Computed values

With DFT-PBEsol, we obtain for Ru<sub>Mn</sub> in Mn<sub>3</sub>Pt (Pm-3m, #221) (16.7% Ru) (remark: doubtful) a lattice constant a of 3.672 Å, a mean distance from the doped site to its 12 nearest neighbours of 2.597 Å and a change in volume per atom of 6.798 %.
Calculations on the (11-20) surface of Y2PdAs2 (P63mc) (6.4 Å film) with DFT (r2SCAN) yield an electron affinity of 3.80 eV.
With DFT (LDA), we obtain for In<sub>18</sub>Ga<sub>6</sub>SbSe<sub>23</sub> (P31m, #157) (remark: doubtful) a largest spin moment on one atom of 0.002 μB.
With DFT-PBEsol, we obtain for the (10-10) surface of NbCrSi (P-62m, #189) (22.8 Å film) a net magnetic moment of 0.10 μB per atom.